Task: estimate the PBE+D3(BJ) result for an ultrathin sheet of HgPBr in Cm (layer number N = 1) (remark: doubtful).
Answer: N(E) within ~0.2 eV of E_F 0.061 states/eV per atom

Q: What does PET-OMat-S (machine-learned potential) give for a neutral Ti-on-Hf antisite in Hf2WTiC4 in C2/m (32-atom cell, from the pure elements)?
A: The E_form is 0.3 eV.

Task: estimate the DFT (PBE) result for the (11-20) surface plane of SrZn2As2 in P-3m1 (8.5 Å thick).
Answer: γ_surf 0.5 J/m2

Task: estimate the DFT (r2SCAN) result for Co-site Pd in YCo2B2 in I4/mmm (1-in-10 replacement) (remark: doubtful: it includes the strain energy of another functional's geometry).
Answer: energy of substitution 0.6 eV

Q: What does DFT (PBEsol) give for the (11-20) surface plane of TlGaPAs in R3m (4.1 Å thick)?
A: The computed E_gap is 1.2 eV.

Task: estimate the HSE06@PBE result for a neutral O self-interstitial in α-AgGaO2 in R-3m (supercell of 28 atoms).
Answer: computed max. energy gap near E_F 1.325 eV, computed energy separation between the highest filled and lowest empty states 1.325 eV, cell spin magnetic moment 1.998 Bohr magnetons and highest spin magnetic moment among all atomic sites 0.418 Bohr magnetons
Experiment gives undoped AgGaO2 (α, delafossite, R-3m) a band gap of 2.38 eV.

Q: What does r2SCAN+D4 give for the (311) surface plane of ThB6 in Pm-3m (3.7 Å thick)?
A: The electron work function is 3.9 eV.
Experimentally, ThB6 (Pm-3m) has a work function of 2.92 eV (thermionic emission).

Q: What does DFT (PBEsol) give for the (11-20) surface of GePb3C3Sn in P3m1 (5.9 Å film)?
A: The N(E) within ~0.2 eV of E_F is 0.377 states/eV per atom.